DFT results

compound	system	theory	remark	CN_eff (cation layer 1 from the surface, two-face average)	CN_eff (cation layer 2 from the surface, two-face average)	CN_eff (cation layer 3 from the surface, two-face average)
a free-standing (110) film of 6 cation layers cut from monoclinic (P21/c) Hf0.5Zr0.5O2	Hf and Zr in alternate planes, bare	r2SCAN+rVV10	not checked against measurements	5.3	6.5	6.7
a free-standing (100) film of 6 cation layers cut from non-polar orthorhombic (Pbcn) ZrO2	indexed on a 5.0 × 5.6 × 5.2 Å cell, at +3% biaxial strain, bare	r2SCAN+rVV10	not checked against measurements; the Pbcn crystal isn't quite a minimum	4.6	5.9	5.9
a free-standing (110) film of 6 cation layers cut from tetragonal (P42/nmc) HfO2	indexed on a 3.6 × 3.6 × 5.2 Å cell, with 1 NH3 taken up on each face per 26 Å² cell	r2SCAN+rVV10	not checked against measurements; the film left that phase as it relaxed, and what it became depends on the search	6.1	6.6	6.7
unsupported ultrathin film of alpha-phase Ga₂O₃ (corundum, R3̄c) consisting of 6 cation layers parallel to (0001)	indices in the a, b, c = 5.0, 5.0, 13.4 Å setting, adsorbate-free	r2SCAN+rVV10	not checked against measurements	4.3	5.9	5.7